Within ωB97M-V//r²SCAN+rVV10, the reaction O-H* + HfCp2Cl2 → O-Hf(C5H5)2Cl* + HCl (HfCp2Cl2 = dichlorobis(cyclopentadienyl)hafnium) on amorphous SiO2 with 4.1 OH per nm² (1.45 nm² cell) (remark: r2SCAN+rVV10 missed its lab check on barriers; a lower path may exist; one patch of a glass that a learned potential made; the adsorbed and transition states count from slightly different forms of the surface; the slab has a lower form) is found to have an activation energy from the adsorbed state of 0.96 eV. Within r²SCAN+rVV10, the etch step HCl(g) → Cl (on 3 Y) + H (on 1 O) (HCl splitting its H-Cl bond, starting over Y and O) on fluorinated bixbyite Y2O3(111), with 3.1 bridging F per nm² (1.94 nm² cell) (remark: not checked against measurements; no saddle was found) is found to have an Ea from the start of the path of 0.00 eV. Within HSE06-D3(BJ)//r²SCAN+rVV10, the ligand transfer F* + HCl → Cl* + HF, which hands Cl to the added Al atom (originally bonded to 5 F) on α-AlF3(01-12) plus one AlF3 unit (in-plane supercell area: 1.92 nm2) (remark: r2SCAN+rVV10 missed its lab check on barriers; a higher saddle may lie on the way; the barrier may be largely the molecule's release from another site) is found to have an activation barrier relative to the adsorbed state of 1.57 eV, an ETS − E_separated reactants of 0.61 eV and a reverse barrier from the adsorbed products of 0.58 eV. The etch step COF2(g) → COF (on 1 O) + F (on 1 Ti) (COF2 breaking its C-F bond) on bare rutile TiO2(110) (1.15 nm² cell) was studied in ωB97M-V//r²SCAN+rVV10 (remark: not checked against measurements; sensitive to the slab's thickness), where its activation barrier relative to the adsorbed state equals 0.92 eV, its ETS − E_separated reactants equals 0.18 eV, its Ea,rev equals 2.08 eV and its overall activation barrier (maximum energy increase from any state to a subsequent one) equals 0.92 eV. Within rev-vdW-DF2//r²SCAN+rVV10, the reaction N-H* + InMe3 → N-InMe2* + CH4 (first ligand exchange) on Si(100)-(2×1):NH2,H with one NH2 and one H per dimer and the NH2 groups aligned along one side of the row (1.18 nm² simulation cell) (remark: r2SCAN+rVV10 missed its lab check on barriers) is found to have an activation barrier relative to the adsorbed state of 0.97 eV, an ETS − E(separated reactants) of 0.13 eV and a reverse barrier from the adsorbed products of 1.64 eV. The reaction Si-H* + GaMe3 → Si-GaMe2* + CH4 (ligand exchange on a hydrogen-ended surface) on hydrogen-terminated (100) surface of Si0.5Ge0.5 (2×1 reconstruction, one H per dimer atom) (1.22 nm² simulation cell) was studied in ωB97M-V//r²SCAN+rVV10 (remark: not checked against measurements; one random arrangement of the alloy), where its activation barrier relative to the adsorbed state equals 1.40 eV, its ETS − E(separated reactants) equals 0.87 eV, its reverse barrier from the adsorbed products equals 1.96 eV and its energetic span δE, max(Ej − Ei) with state j after state i, desorption included equals 1.40 eV. The ligand transfer F* + SiHCl(CH3)2 → Cl* + SiHF(CH3)2, which hands Cl to a top Zn atom (originally bonded to 5 F) on ZnF2(110) (1.65 nm² cell) was studied in HSE06-D3(BJ)//r²SCAN+rVV10 (remark: r2SCAN+rVV10 missed its lab check on barriers), where its activation barrier relative to the adsorbed state equals 0.87 eV, its ETS − E_separated reactants equals -0.19 eV and its reverse barrier from the adsorbed products equals 0.83 eV. Within r²SCAN+rVV10, the etch step *WF3 + *F → WF4(g) (the W is an adatom, and takes F from the terrace) on W(110) with its terrace covered by 0.9 F per nm² (in-plane supercell area: 1.13 nm2) (remark: not checked against measurements) is found to have an activation barrier of 1.06 eV and a reverse barrier from the adsorbed products of 0.74 eV. Within r²SCAN+rVV10, the reaction O-H* + AlCl3 → O-AlCl2* + HCl (first ligand exchange) on hydroxylated hexagonal La2O3(0001) (10.0 OH nm⁻²) (1.20 nm² simulation cell) (remark: this method missed its lab check on barriers; the saddle may be that of another motion) is found to have an activation barrier relative to an intermediate of 1.36 eV, an ETS − E(separated reactants) of -2.86 eV, a reverse activation barrier with an intermediate as starting state of 1.09 eV and an energetic span δE, max(Ej − Ei) with state j after state i, desorption included of 1.80 eV. The reaction Ru(tmm)(CO)3 → Ru(tmm)(CO)2* + CO (Ru(tmm)(CO)3 = tricarbonyl(trimethylenemethane)ruthenium) at a full inhibitor layer of (dimethylamino)trimethylsilane (bound by SiMe3(NMe2) + H* → SiC3H9* + C2H7N; 2.7 per nm²), less one molecule per cell, on amorphous MoO3 with an OH density of 4.1 nm⁻², as a model of native Mo oxide (1.46 nm² periodic slab model) was studied in optB88-vdW//r²SCAN+rVV10 (remark: not checked against measurements; a structure isn't fully relaxed; from a constrained structure, not a true saddle; one patch of a glass that a learned potential made), where its activation energy from the adsorbed state equals 1.88 eV. The reaction Hhfac → C5HF6O2* + H* (by C-H scission; Hhfac = hexafluoroacetylacetone (enol)) on bare Cu(111) surface (0.88 nm² periodic slab model) was studied in RPBE//r²SCAN+rVV10 (remark: r2SCAN+rVV10 missed its lab check on barriers), where its activation energy from the adsorbed state equals 0.77 eV and its energy of the transition state with respect to the separated reactants equals 2.63 eV. Within ωB97M-V//r²SCAN+rVV10, the reaction Si-H* + MoO2Cl2 → Si-MoO2Cl* + HCl on H-terminated 4H-SiC(0001) (one H per surface Si atom) (0.98 nm² periodic slab model) (remark: r2SCAN+rVV10 missed its lab check on barriers; a lower path may exist; on the hexagonally stacked one of this polytype's two terraces) is found to have an activation energy from the adsorbed state of 2.79 eV and an energy of the transition state with respect to the separated reactants of 2.43 eV.